First-principles data

CrFe4Co (F-43m); DFT-PBEsol (remark: doubtful); E_f: 0.13 eV/atom
Hf2Nb5 (R-3m); MACE-MPA-0 (machine-learned potential); E_f: 0.06 eV/atom
orthorhombic Al₂BiSbO₈ (Cmmm, #65); DFT-PBEsol; E_f: -1.99 eV/atom
tetragonal NbRh₂Zn (I4/mmm, #139); DFT-r2SCAN; E_f: -0.60 eV/atom
Ba3Se2Te (P-3m1); PET-OMat-S+D3(BJ) (machine-learned potential); E_f: -1.97 eV/atom
orthorhombic InAgSn₈ (C222, #21); MS-B86bl; E_f: 0.03 eV/atom
In3Al2Bi2 (C2/m); DFT-PBEsol; E_f: 0.10 eV/atom
AgAu2AsS4 (I-42m); DFT-r2SCAN; E_f: 0.00 eV/atom
tetragonal Ir₂NiGa (P4/mmm, #123); OFR2; E_f: -0.20 eV/atom
monoclinic Tl₂HfCl₂Br₄ (C2/m, #12); PET-OMAD-S (machine-learned potential); E_f: -1.38 eV/atom
rhombohedral VMo₄ (R3̄m, #166); PET-OMAD-S (machine-learned potential); E_f: -0.09 eV/atom
orthorhombic ZrPd₅ (Cmmm, #65); DFT-PBEsol; E_f: -0.61 eV/atom
orthorhombic GeSiC (Imm2, #44); r²SCAN+D3(BJ); E_f: 0.38 eV/atom
tetragonal ordered SrMo₀.₅W₀.₅O₄ (I4̄, #82); WC (remark: doubtful: it includes the strain energy of another functional's geometry); E_f: -2.71 eV/atom
tetragonal CdPbS₂ (P4/mmm, #123); SevenNet-0 (machine-learned potential); E_f: -0.47 eV/atom
tetragonal Sr₃Sc₂Cu₂O₅Se₂ (I4/mmm, #139); mBEEF (remark: doubtful: it includes the strain energy of another functional's geometry); E_f: -2.59 eV/atom